SiMe2(NMe2)2 adsorbed on Si0.5Ge0.5(100)-(2×1), with one Cl on each dimer atom, coverage 0.82 per nm², intact | RPBE-D3//r2SCAN+rVV10 (remark: not checked against measurements; the gap nearly closes, so it's sensitive to the cell and method; one random arrangement of the alloy) | E_ads (negative for stable adsorption): -0.43 eV
SiCl3CH3 adsorbed on Si-terminated C49-TiSi2(021) (axes a < c < b) | RPBE//rev-vdW-DF2 (remark: the same calculation in rev-vdW-DF2 missed its lab check) | adsorption energy (negative values indicate binding): 0.17 eV | ΔE_form (ref. CH4(g), SiH4(g), HCl(g), H2(g)): -1.79 eV
CH3CH2CHCH2 adsorbed on Ir(111) | RPBE//rev-vdW-DF2 (remark: the same calculation in rev-vdW-DF2 missed its lab check) | adsorption energy (negative values indicate binding): -0.35 eV | formation energy with CH4(g) and H2(g) as reference states: 3.48 eV
EtOH adsorbed on hydroxylated wurtzite ZnO(10-10), with 3.0 terminal OH, 3.0 bridging OH and 3.0 H2O per nm², coverage 0.75 per nm², intact | r2SCAN+rVV10 (remark: not checked against measurements) | E_ads (negative for stable adsorption): -0.82 eV
adsorbed MoF6 on TMS-capped α-cristobalite SiO2(101), 2.4 O-TMS/nm² and 2.4 OH/nm², adsorbed as the whole molecule, 0.61 per square nanometre | rev-vdW-DF2//r2SCAN+rVV10 (remark: not checked against measurements; one of several forms of this termination) | E_ads (negative for stable adsorption): -0.23 eV
AlCl3 on the (0001) face of β-Si3N4 with surface densities of 6.0 nm⁻² Cl and 6.0 nm⁻² NH, adsorbed as the whole molecule, 0.67 per square nanometre | CCSD(T)-corrected RPA+rSE//r2SCAN+rVV10 (remark: not checked against measurements; counts from the monomer, though the vapour can be largely dimers) | E_ads (negative for stable adsorption): -0.47 eV
atomic H adsorbed on fluorinated α-Al2O3(1-102), with 8.2 terminal F and 8.2 bridging F per nm², surface concentration 0.82E14 cm-2 | r2SCAN+rVV10 (remark: not checked against measurements; the surface is metastable, as it has a lower form) | E_ads (negative for stable adsorption): -0.07 eV | adsorption energy using one-half the total energy of free H2 as the zero: 2.26 eV
H2 adsorbed on the amorphous HfO2 surface carrying 6.7 OH per square nanometre, adsorbed as the whole molecule, 0.84 per square nanometre | rev-vdW-DF2//r2SCAN+rVV10 (remark: not checked against measurements; one small patch, and a learned potential made the glass) | E_ads (negative for stable adsorption): -0.10 eV